Calculated properties

Task: estimate the DD-PBE0 on HSE06 geometries result for a Mn_Ga-F_N pair in wurtzite gallium mononitride (charge +1, spin 5/2, about Cs symmetry, nucleus: Ga with 4 N at 1.90 to 1.97 Å, 3.2 Å from the atom with the most spin, mean of 2 alike) (remark: the sign means little, as η is near 1).
Answer: e²qQ/h for ⁶⁹Ga 11.5 MHz

Q: What does transition-state theory on r2SCAN+rVV10 with PBEsol's prefactor give for a single Bi adatom at a type-A step edge (square microfacet) of Ti(0001) (remark: this method missed its lab check on barriers; only a scale, as the barrier is under 3 kT)?
A: The terrace hopping rate per path at 25 °C is 1.6e+11 s⁻¹, the terrace hopping rate per path at 100 °C is 2.2e+11 s⁻¹, the terrace hopping rate per path at 250 °C is 3.2e+11 s⁻¹ and the terrace hopping rate per path at 400 °C is 4e+11 s⁻¹.

Task: estimate the r2SCAN+rVV10 result for a loss peak (mostly the umbrella of CH3 bonded to Si) in the infrared difference spectrum (after less before, reacting groups only, field normal to the surface, 20 cm-1 line width) of the step O-SiMe3* + HfCl4 → O-HfCl3* + SiMe3Cl (earlier: SiMe3(NMe2) binds at O-H and loses NMe2 as HNMe2) on α-cristobalite SiO₂(101) surface with 4.9 single silanol groups per nm² (in-plane cell area of 1.6 nm²) (remark: such values missed their lab check in r2SCAN+rVV10; the product may have lower forms).
Answer: harmonic vibrational wavenumber ν̃ 1275 1/cm

Q: What does r2SCAN+rVV10 give for Si,Ce co-doped antipolar orthorhombic Pbca Hf₀.₅Zr₀.₅O₂ with 6.25% Si and 6.25% Ce on the cation sites (fully relaxed, single Hf₁₄Zr₁₄Si₂Ce₂O₆₄ SQS)?
A: The cell volume normalized per cation site is 33.55 Å³.

Q: What does RPBE//r2SCAN+rVV10 give for the etch step (*Ge)2(*GeCl)SiCl + Cl(g) → (*Ge)(*GeCl)SiCl2 + *Ge• (Cl• breaking the Si-Ge back bond, from the Si side) on Si₀.₅Ge₀.₅(100)-(2×1) with one Cl per dimer atom (one Si at the site coordinated before the step to Cl at 2.04 Å and Ge at 2.38, 2.39 and 2.46 Å, 1.22 nm² simulation cell) (remark: r2SCAN+rVV10 missed its lab check on barriers; one random arrangement of the alloy; semilocal DFT tends to lower or remove radicals' barriers; the saddle may be that of another motion)?
A: The activation energy E_a, referenced to the adsorbed state is -0.01 eV.

Task: estimate the PBEsol result for Pᵢ in monoclinic hafnium(IV) oxide [#14] (charge state +3).
Answer: 4th shortest P–O interatomic distance 2.46 Å and k_stretch(P–O) for the 4th nearest O -0.8 eV/Å²

Task: estimate the HSE06 on r2SCAN+rVV10 geometries result for polar orthorhombic (Pca21) HfO2 with Sc on 6.25% of the cation sites and Mo on 3.12% of the cation sites (stress-free, one quasi-random Hf29Sc2MoO64 cell, uniform polarization reversal with oxygen crossing the cation planes, through Pbcm) (remark: not checked against measurements).
Answer: ΔE_sw (switching barrier) 191.8 meV per formula unit

Q: What does HSE06 on r2SCAN geometries give for a Ga atom (bonded to 4 O; 2.81 Å from the defect) at an O vacancy (charge +2; the missing O was bonded to 2 Ga and 1 Zn; nearest metals Zn at 2.4 Å, Ga at 2.5 Å, Ga at 2.8 Å, Ga at 2.9 Å and Zn at 3.3 Å) in amorphous Ga-Zn oxide (Ga:Zn = 2:1) (remark: such values missed their lab check; a learned potential made the glass)?
A: The C_Q (e²qQ/h) of ⁷¹Ga is 18.5 MHz.

Q: What does harmonic transition-state theory on RPBE//rev-vdW-DF2 give for the reaction Rh(cod)(Cp)* + H* → Rh(cod)* + CpH* on Rh(111) precovered with 10.2 H per nm² (1.57 nm² cell, cod: 1,5-cyclooctadiene) (remark: a lower path may have been missed; only an estimate, as no saddle converged; may be too fast, as any rise to the separated fragments isn't counted)?
A: The log10 k_fwd (s⁻¹ per site, unit coverages) at 200 °C is 5.4, the log10 k_fwd (s⁻¹ per site, unit coverages) at 300 °C is 6.7 and the log10 k_fwd (s⁻¹ per site, unit coverages) at 400 °C is 7.5.

Task: estimate the r2SCAN+rVV10 result for the band of the bend of NH bonded to three Al (the higher in wavenumber of 2 such; one mode per cell) at the reacting site before the step O-H* + MoO2Cl2 → O-MoO2Cl* + HCl on (OH + H)/AlN(101̄0) at full coverage (one OH atop each surface Al, one H atop each surface N) (in-plane cell area of 0.9 nm²).
Answer: harmonic vibrational wavenumber ν̃ 1007 1/cm and harmonic wavenumber after deuteration (H → D) 786 1/cm

Q: What does r2SCAN give for antipolar orthorhombic (Pbca) ZrO2 with N on 1.56% of the anion sites and Cl on 1.56% of the anion sites (Zr₃₂O₆₂NCl cell at its equilibrium lattice parameters) (remark: not checked against measurements)?
A: The smallest of the three pseudocubic lattice parameters is 5.065 Å, the second-longest pseudocubic lattice parameter is 5.117 Å and the length of the longest pseudocubic cell edge is 5.285 Å.

Task: estimate the DD-RSH-CAM result for Ga_Sb in orthorhombic diantimony trisulfide (Wyckoff position 4c, coordinated by 5 S at an average distance of 2.70 Å).
Answer: r_min(Ga–S), charge state q = 0 2.27 Å, gallium displacement from the lattice site in the 0 charge state 0.65 Å, r_min(Ga–S), charge state q = -2 2.69 Å and gallium displacement from the lattice site in the -2 charge state 0.32 Å

Task: estimate the r2SCAN result for C on As's site next to interstitial Li in zinc-blende GaAs [F-43m] (charge 0, atom: C with 4 Ga at 2.08 to 2.10 Å and 1 Li at 2.21 Å, part of the defect).
Answer: net Bader charge on C in the ground state -1.34 e

Q: What does HISS give for Bi_Zn in wurtzite zinc monoxide (spin state with total moment 1 μB for defect charge +2 and 0 μB for defect charge +1) (remark: from an extrapolated curve; such barriers missed their lab check, and real ones can be far lower)?
A: The ΔE_b for electron capture, q = +2 (classical, from potential energy curves along the configuration coordinate) is 1.01 eV.

Task: estimate the TASK result for nitrogen on the oxygen site near the interface of a-Al₂O₃ on a-In₃GaZn₂O₈ (site in the amorphous In₃GaZn₂O₈ film, 6.9 Å off interface 1, bonds to 1 gallium, 1 indium and 2 zinc) (remark: one site in one model; a metastable level in HSE06; the glass itself may hold the carrier; includes a wider rearrangement of the stack; not converged with the cell's size; the same calculation in HSE06 missed its lab check).
Answer: (+3/+2) charge transition level above the VBM of amorphous In₃GaZn₂O₈ 1.18 eV, (+2/+1) charge transition level above the VBM of amorphous In₃GaZn₂O₈ 0.88 eV and (+1/0) charge transition level above the VBM of amorphous In₃GaZn₂O₈ 0.78 eV

Q: What does PBE0-D3(BJ)/SMD//B3LYP-D4 with no outer waters give for the aqueous-phase ligand exchange [Pd(C₃H₂O₄)(H₂O)₂] + C₃H₂O₄²⁻ → [Pd(C₃H₂O₄)₂]²⁻ + 2 H₂O (ligand, in any protonation state: malonate) (remark: the same calculation in ωB97M-V/SMD missed its lab check; the method's mean absolute error on like measurements is 10.0 log units)?
A: The log stability constant (log₁₀ K) at 25 °C is 16.4.